Simulation summary

Ti4As3 (titanium arsenide) (I-43d, no. 220), neutral Ti on the As site, 28-site supercell, μ_As at the As-rich limit by rSCAN (remark: doubtful: it includes the strain energy of another functional's geometry) → ΔE_f 5.30 eV
Cd6Zn6S9TeSe2 (P31m, no. 157) by PBEsol → direction-averaged hole mass m_h (harmonic mean) 0.296 m_0, E_mix (ref. Cd2Zn2S3Se and Cd2Zn2S3Te, both P3m1) -1.521 meV per atom
K2Al2O3F2 (C2/m, no. 12), S-on-O substitution (4-fold site), 1 out of 12 by HSE03 → theoretical width of the largest electronic gap close to E_F 4.941 eV, theoretical E_LUMO − E_HOMO 4.941 eV
La-Ag-In compound La3Ag3In (P-1, no. 2), Au-on-Ag substitution (next to 1 Ag, 1 In and 7 La), 1 out of 12 by PBEsol → substitutional energy -1.07 eV
Co-Ni-Cu compound Co2Ni3Cu2 (I4mm, no. 107), (100) slab, 6.1-Å-thick slab by PBEsol → average nearest-neighbor distance 2.375 Å, film thickness (nucleus to nucleus) 4.873 Å, separation of the closest pair of atoms 2.304 Å
ordered Hg0.25Cd0.75S (Amm2, no. 38) by PBEsol → bulk elastic modulus 61 GPa
Pd-Al compound Pd3Al (I4/mcm, no. 140), neutral Al vacancy, 32-site supercell, μ_Al at the Al-rich limit by rev-vdW-DF2 (remark: doubtful: it includes the strain energy of another functional's geometry) → ΔE_f 3.78 eV
monoclinic GeO2 (P21/c), (001) surface, 9.6 Å film by PBEsol → ionization potential (IP) 7.65 eV
Pu-Ni-Sn compound Pu2Ni2Sn (P4/mbm, no. 127), (100) slab, 10.6-Å-thick slab by PBEsol (remark: not the ground state) → average nearest-neighbor distance 2.596 Å, film thickness (nucleus to nucleus) 9.292 Å, separation of the closest pair of atoms 2.389 Å
RuRh4Al5 (P4/mmm) by r2SCAN+SOC → density of electronic states g(E) within roughly 0.2 eV on either side of the Fermi level 0.215 states/eV per atom
zinc-blende indium(III) nitride, Ni-on-In substitution, 1 out of 16 by MS-B86bl (remark: doubtful) → net spin magnetic moment per cell 0.002 μB, maximum local spin moment 0.001 μB
Ni3Sn2Sb2 (nickel tin antimonide) (Cm, no. 8), (010) slab, 8.1-Å-thick slab by GAM → workfunction 4.31 eV
Pb4Si4Ge5C3 (Imm2, no. 44) by PET-MAD-S 1.6 (machine-learned potential) (remark: doubtful: the cell and its end members may not have kept one structure) → E_mix (ref. PbSiGe2 and PbSiC2, both Amm2) 106.9 meV per atom
Y6As2PTe3 (P-1), neutral P interstitial, 36-atom cell by HISS → density of electronic states g(E) within roughly 0.4 eV on either side of the Fermi level 0.264 states/eV per atom
K2HgTe2 (C2/m), (010) surface, 3.5 Å film by PBEsol → electron affinity (EA) 2.70 eV
Hf3Zr5Au8In4 (Amm2) by optB86b-vdW → density of electronic states g(E) within roughly 0.4 eV on either side of the Fermi level 0.588 states/eV per atom